GGA-PBEsol run on Al3In2As4Sb [Cm] finished: bulk modulus B_0 = 61 GPa
r²SCAN run on SrCaMo2O8 [I-4] finished: longitudinal wave velocity of the polycrystalline aggregate = 5.370 km s⁻¹, polycrystalline transverse sound velocity = 2.907 km s⁻¹, θ_D from elastic constants = 402.2 K
HSE run on Cu6Sc3InMg2 [Immm] finished: calculated E_gap = 0.0 eV
GGA-PBEsol run on SnGe5S2Te4 [Cm], ε_[100] = +2%, uniaxial finished: minimum optical phonon frequency ω_min at the Γ point (imaginary modes negative) = 42.60 cm⁻¹
GGA-PBEsol run on BaCdAu2Zn [F222] (remark: doubtful) finished: density of states N(E) averaged over approximately E_F ± 0.4 eV = 0.471 states/eV per atom
r²SCAN run on Pb4S3Te [C2/m] finished: formation energy from the elements = -0.6 eV/atom
GGA-PBEsol run on MoPt3 [I4/mmm] finished: calculated E_gap = 0.0 eV
r²SCAN run on Ag4AuRh [Pmmm] finished: longitudinal wave velocity of the polycrystalline aggregate = 3.812 km s⁻¹, polycrystalline transverse sound velocity = 1.750 km s⁻¹, θ_D from elastic constants = 229.5 K
B1WC run on Cd5SSe3Te [R3m] finished: calculated E_gap = 0.8 eV
PET-OMat-S (machine-learned potential) run on Zn4Si [I-42m] finished: formation energy from the elements = 0.2 eV/atom
PET-OMat-S (machine-learned potential) run on InGeTe2 [R-3m] (remark: without LO-TO splitting) finished: maximum zone-center phonon frequency (no LO-TO splitting) = 154 cm⁻¹
r²SCAN run on CaAuCd3 [I4mm] (remark: without LO-TO splitting) finished: maximum zone-center phonon frequency (no LO-TO splitting) = 157 cm⁻¹
GGA-PBEsol run on Hg2ZnMg3O6 [Pm] finished: average ε_∞ = 5.598, zero-frequency electronic refractive index (directional average) = 2.366
r²SCAN run on CsKAgSb [P21/m], -1.2% biaxial strain in the (001) plane finished: minimum optical phonon frequency ω_min at the Γ point (imaginary modes negative) = 40.97 cm⁻¹
revTPSS run on AlInPSb [Pm] finished: average volume per atom = 27 Å3/atom
r²SCAN run on Ir2TaV5 [P-4m2] finished: average volume per atom = 14 Å3/atom